First-principles data

zincblende CoN by r²SCAN -> E_f 0.11 eV atom⁻¹
KSrCrF₆ in P31c, trigonal by r2SCAN+U -> cell volume per atom 13.8 Å3/atom
LaPtSb in P6₃mc, hexagonal by GGA-PBE -> magnetic moment per atom 0.00 μB/atom
KNaO in P6̄2m, hexagonal by GGA-PBE -> calculated density 2.56 g cm⁻³, cohesive energy per atom 2.73 eV atom⁻¹
Fr₂NaAcCl₆ in Fm3̄m, cubic by a fit to the RPA's screening (on r2SCAN's bands) -> screening wavenumber 1.22 Å⁻¹
Li₅Fe₂O₇ in C2/c, monoclinic by r2SCAN+U -> cell volume per atom 8.3 Å3/atom
Tl₂GeBr₆ in P3̄m1, trigonal by HSE -> calculated minimum vertical gap between the valence and conduction bands 1.49 eV
Ni₃GeTe₂ in P6₃/mmc, hexagonal by GGA-PBE -> magnetic moment per atom 0.00 μB/atom
Tm2Au in Pnma by r²SCAN -> calculated density 11.97 g cm⁻³, D(EF) 0.70 per eV per atom
RbCuHfS₃ in Cmcm, orthorhombic by r2SCAN+rVV10 -> calculated density 5.35 g cm⁻³, energy relative to the most stable decomposition products -111 meV/atom, cohesive energy per atom 4.97 eV atom⁻¹
Rb2Mn2O3(SeO3)2 in R3m by PBE+U -> magnetic moment per atom 0.00 μB/atom
Na₂CrCl₄ in P2₁/c, monoclinic by PBEsol+DMFT at 600 K -> share of the density of states projected onto magnetic ions at the poorer edge of that gap 76 %
ErPdIn in P6̄2m, hexagonal by GGA-PBE -> E_f -0.81 eV atom⁻¹
antiperovskite Mn3ZnN in Pm-3m by r²SCAN -> shear modulus of elasticity 79 GPa, tensile modulus 198 GPa
Lu₂HgTe₄ in Fd3̄m, cubic by r2SCAN+rVV10 -> cell volume per atom 33.7 Å3/atom
Co3NiBeB3 in P21/m by GGA-PBEsol -> calculated density 7.37 g cm⁻³, D(EF) 0.09 per eV per atom